{"formula": "vanadium atom replacing one molybdenum atom in a freestanding 2H-phase MoS2 monolayer biaxially stretched by 4%", "xc": "HSE06", "highest stable charge [e]": 0.00, "lowest stable charge [e]": -1}
{"formula": "In3AlAs4", "sg": "P-43m", "case": "Mo on Al's site, an ordered alloy", "xc": "r2SCAN+rVV10 with HSE06 band edges", "remark": "a further charge may be stable", "highest stable charge [e]": 1, "lowest stable charge [e]": 0.00}